Relaxed structures from a DFT study of one Cr atom on free-standing monolayer 1H-MoS2 with one S vacancy in the upper face, at 6% biaxial tension

They can include metastable forms and reference structures, such as a clean host or a free molecule. Learned potentials proposed many of the starting structures, and made any amorphous part.

A slab (CrMo27S53), relaxed in r2SCAN+rVV10:
81
Lattice="15.1323 8.7367 0 -15.1323 8.7367 0 0 0 17" pbc="T T F"
S -5.04 2.909 6.923
S 5.039 2.91 6.921
S -1.682 2.987 6.874
S 1.681 2.99 6.872
S -10.049 5.801 6.919
S -6.707 5.816 6.927
S -3.363 5.846 6.923
S 3.361 5.848 6.922
S 6.706 5.817 6.926
S 10.046 5.801 6.919
S -0.001 5.871 6.919
S -11.704 8.698 6.872
S -8.388 8.724 6.922
S -5.045 8.736 6.931
S 5.044 8.737 6.931
S 8.387 8.724 6.923
S 11.704 8.698 6.874
S -1.686 8.756 6.926
S 1.683 8.757 6.926
S -6.743 11.636 6.926
S -3.385 11.637 6.922
S 3.383 11.638 6.922
S 6.741 11.636 6.927
S -0.001 11.654 6.922
S -1.749 14.522 6.872
S 1.747 14.523 6.872
S -0.001 0 6.952
Mo -1.759 1.015 8.299
Mo 1.759 1.017 8.296
Mo -0.002 15.441 8.296
Mo -6.713 3.875 8.425
Mo -3.355 3.899 8.411
Mo -0.001 3.917 8.401
Mo 3.353 3.901 8.409
Mo 6.711 3.875 8.424
Mo -11.741 6.778 8.4
Mo -8.387 6.784 8.424
Mo -5.038 6.796 8.431
Mo -1.684 6.819 8.423
Mo 1.681 6.819 8.423
Mo 5.036 6.797 8.43
Mo 8.385 6.784 8.423
Mo 11.739 6.777 8.401
Mo -10.079 9.691 8.409
Mo -6.729 9.7 8.43
Mo -3.369 9.712 8.43
Mo -0.001 9.723 8.424
Mo 3.367 9.713 8.43
Mo 6.727 9.7 8.431
Mo 10.078 9.691 8.411
Mo -5.066 12.606 8.423
Mo -1.702 12.618 8.409
Mo 1.699 12.618 8.41
Mo 5.063 12.607 8.424
S -5.027 2.901 9.911
S -1.655 2.881 9.879
S 1.654 2.882 9.877
S 5.025 2.902 9.909
S -10.074 5.815 9.911
S -6.712 5.815 9.928
S -3.353 5.828 9.924
S -0.001 5.843 9.911
S 3.352 5.829 9.923
S 6.71 5.815 9.928
S 10.071 5.815 9.911
S -11.811 8.729 9.877
S -8.41 8.726 9.923
S -5.045 8.736 9.931
S 5.043 8.737 9.931
S 8.407 8.725 9.924
S 11.809 8.728 9.879
S -1.682 8.754 9.928
S 1.679 8.754 9.928
S -6.743 11.641 9.928
S 6.74 11.641 9.928
S -3.373 11.655 9.923
S -0.002 11.67 9.909
S 3.37 11.656 9.923
S -1.67 14.599 9.877
S 1.667 14.6 9.877
Cr -15.131 8.736 10.128

A slab (CrMo27S53, net moment 2 μB), relaxed in r2SCAN+rVV10:
81
Lattice="15.1323 8.7367 0 -15.1323 8.7367 0 0 0 17" pbc="T T F"
S -1.702 3.142 6.925
S 9.806 5.663 6.917
S 1.872 14.427 6.917
S -5.042 2.921 7.018
S 5.051 2.917 7.004
S 1.75 3.027 6.979
S -10.022 5.794 7.004
S -6.697 5.816 6.992
S 6.631 5.805 6.991
S -3.375 5.922 6.984
S 0.007 5.896 7.007
S 3.353 5.89 6.983
S -11.636 8.74 6.977
S -8.355 8.696 6.982
S -5.04 8.744 6.99
S 5.051 8.737 6.99
S 8.371 8.714 6.997
S 11.728 8.653 7.009
S -1.68 8.771 6.995
S 1.687 8.766 6.992
S -6.79 11.577 6.99
S -3.4 11.628 6.997
S 0.007 11.646 7.017
S 3.442 11.588 6.982
S 6.756 11.633 6.993
S -1.778 14.563 7.012
S 0.112 0.065 8.499
Mo 2.041 1.178 8.497
Mo -1.963 1.43 8.505
Mo -6.715 3.884 8.498
Mo 6.692 3.864 8.499
Mo -3.376 4.028 8.501
Mo 0.012 3.975 8.5
Mo 3.394 3.982 8.499
Mo 11.297 6.523 8.5
Mo 8.283 6.738 8.5
Mo -11.684 6.76 8.496
Mo -8.354 6.774 8.498
Mo -5.043 6.828 8.499
Mo 5.008 6.815 8.5
Mo -1.691 6.858 8.499
Mo 1.689 6.851 8.499
Cr 13.293 7.675 8.5
Mo -9.987 9.685 8.498
Mo -6.727 9.667 8.499
Mo -3.376 9.714 8.499
Mo 0.006 9.717 8.5
Mo 3.391 9.692 8.499
Mo 6.724 9.693 8.499
Mo 10.027 9.678 8.499
Mo -5.156 12.542 8.5
Mo 1.8 12.536 8.497
Mo -1.738 12.581 8.5
Mo 5.094 12.58 8.498
Mo 0.257 15.058 8.493
S -5.044 2.921 9.981
S 5.051 2.916 9.993
S 1.75 3.026 10.018
S -10.023 5.795 9.99
S -6.698 5.816 10.005
S 6.631 5.805 10.009
S -3.375 5.924 10.015
S 0.007 5.897 9.992
S 3.352 5.889 10.015
S -11.637 8.739 10.016
S -8.356 8.695 10.014
S -5.041 8.744 10.008
S 5.051 8.737 10.008
S 8.371 8.716 10.002
S 11.722 8.655 9.988
S -1.68 8.771 10.005
S 1.688 8.766 10.006
S -6.79 11.577 10.008
S -3.4 11.629 10.002
S 0.009 11.647 9.98
S 3.441 11.59 10.014
S 6.756 11.634 10.003
S -1.775 14.567 9.991
S -1.701 3.146 10.08
S 9.807 5.661 10.083
S 1.871 14.429 10.072
